{"compound": "orthorhombic chromium monoboride", "system": "(010) surface plane, terminated by Cr over B", "method": "r²SCAN", "Δz of surface Cr (positive away from the slab center) [angstrom]": 0.03}
{"compound": "monoclinic La3AsO3", "space_group": "C2/m, #12", "system": "(100) surface plane, terminated by O over La", "method": "r²SCAN", "Δz of surface O (positive away from the slab center) [angstrom]": -0.05}
{"compound": "KYGeS4", "space_group": "P21", "system": "(10-1) surface, ending in Y over S", "method": "r²SCAN+rVV10", "Δz of surface Y (positive away from the slab center) [angstrom]": -0.46}
{"compound": "monoclinic Zn2WO4", "space_group": "C2/c, #15", "system": "(010) surface plane, terminated by 2 O over 2 Zn", "method": "r²SCAN+U", "Δz of surface O (positive away from the slab center) [angstrom]": -0.01}
{"compound": "monoclinic gallium orthoniobate", "space_group": "C2/m, #12", "system": "(010) surface plane, terminated by GaNbO4 over GaNbO4", "method": "r²SCAN", "Δz of surface Ga (positive away from the slab center) [angstrom]": -0.10, "Δz of surface Nb (positive away from the slab center) [angstrom]": -0.07}
{"compound": "NiRhAs", "space_group": "P4/nmm", "system": "(100) surface, ending in NiRhAs over NiRhAs", "method": "r²SCAN", "Δz of surface Ni (positive away from the slab center) [angstrom]": -0.05, "Δz of surface Rh (positive away from the slab center) [angstrom]": -0.28, "Δz of surface As (positive away from the slab center) [angstrom]": 0.03}
{"compound": "orthorhombic BiMnS2Cl", "space_group": "Pnma, #62", "system": "(001) surface plane, terminated by Mn over S", "method": "r²SCAN", "Δz of surface Mn (positive away from the slab center) [angstrom]": -1.68}
{"compound": "rhombohedral Sr3Au2", "space_group": "R-3, #148", "system": "(10-11) surface plane, terminated by Au over Sr", "method": "r²SCAN", "Δz of surface Au (positive away from the slab center) [angstrom]": -0.25}
{"compound": "hexagonal SrAlSi", "space_group": "P-6m2, #187", "system": "(0001) surface plane, terminated by a half-occupied layer of Sr over AlSi", "method": "r²SCAN", "Δz of surface Sr (positive away from the slab center) [angstrom]": -0.08}
{"compound": "monoclinic Pr2Ni5B4", "space_group": "C2/m, #12", "system": "(20-1) surface plane, terminated by B over Pr", "method": "r²SCAN", "Δz of surface B (positive away from the slab center) [angstrom]": -0.13}
{"compound": "Ti2Pd3", "space_group": "Cmcm", "system": "(110) surface, ending in Pd over Ti and Pd", "method": "r²SCAN", "Δz of surface Pd (positive away from the slab center) [angstrom]": -0.11}
{"compound": "Sc2FeRh5B2", "space_group": "P4/mbm", "system": "(110) surface, ending in half a plane of Fe over ScRh2", "method": "r²SCAN", "Δz of surface Fe (positive away from the slab center) [angstrom]": -0.12}